Simulation summary

Within HSE06 on r²SCAN geometries, an O atom (of a hydroxyl; neighbours Ga at 2.12 Å (which has 4 O), In at 2.15 Å (6 O), In at 2.24 Å (6 O); H at 0.978 Å; 0.98 Å from the defect) at an O vacancy holding two H (charge +2; as one H on metal and a hydroxyl; the missing O was bonded to 2 In and 2 Ga; nearest metals Ga at 2.0 Å, In at 2.3 Å, Ga at 2.3 Å, In at 3.0 Å and In at 3.3 Å) in amorphous In-Ga oxide (In:Ga = 1:1) (remark: such values missed their lab check; a learned potential made the glass) is found to have a quadrupole coupling C_Q of ¹⁷O of -5.26 MHz and a field-gradient asymmetry η of 0.51. An O atom (bonded to 2 In and 2 Zn at 1.99 to 2.29 Å) in In-Zn-O in the amorphous phase (In:Zn at. ratio 1:3) (defect-free, quenched sample 7) was studied in r²SCAN with semicore states (remark: such values missed their lab check; a learned potential made the glass), where its quadrupole coupling C_Q of ¹⁷O equals 2.64 MHz.